Cd2Be6S5Te3 (space group P3m1) / GGA-PBEsol / ΔHf: -0.55 eV per atom
Sn3SeTe2 (space group P-3m1), +1% uniaxial strain along [0001] / r2SCAN meta-GGA / strain energy per atom: 0.478 meV atom⁻¹ / σ_uniaxial (tensile > 0): 0.506 GPa
Ti₄WCu₃ (space group P4/mmm), under biaxial strain of -3% in the (100) plane / r2SCAN meta-GGA / atomic volume: 14.6 Å3/atom
NiCuGaAl (space group F4̄3m) / r2SCAN meta-GGA / ΔHf: -0.32 eV per atom
thortveitite-type In₂Si₂O₇, under biaxial strain of -3% in the (010) plane / HSE06 hybrid DFT / calculated smallest direct gap: 4.825 eV / strain energy per atom: 18.68 meV atom⁻¹ / mean in-plane normal stress in the tension-positive convention: -8.105 GPa
In₃AlN₂As₂ (space group Pmm2) / GGA-PBEsol / density of states within about 0.2 eV of the Fermi energy: 0.209 states/eV per atom
AgInGeS₄ (space group I4̄) / GGA-PBEsol / electron band mass: 0.22 m0
SmMn₂Ga₂ (space group I4/mmm) / PBEsol+U (remark: not the ground state) / calculated energy band gap: 0.00 eV
Re3Si (space group Fm-3m) / r2SCAN meta-GGA / stiffness matrix element C44: 68.93 GPa / Poisson's ratio (Voigt–Reuss–Hill average): 0.411 / longitudinal wave velocity of the polycrystalline aggregate: 4.930 km/s / S-wave velocity of the polycrystalline material: 1.915 km/s / Debye temperature from elastic wave velocities: 268.0 K
Lu₂GeSe (space group R3̄m) / PET-OMat-S (machine-learned potential) / ΔHf: -1.30 eV per atom
Pt₃Ni₅ (space group I4̄m2), lattice parameters set to Pt₃Pd₅ values / GGA-PBEsol / density of states within about 0.2 eV of the Fermi energy: 1.757 states/eV per atom / spin polarization near the Fermi level: -79.26 % / largest local magnetic moment (spin contribution): 0.845 Bohr magnetons
Ag₄SnSiS₆ (space group Cm), +3% shear, axes [100] and [010] / HSE06 hybrid DFT / calculated energy band gap: 0.95 eV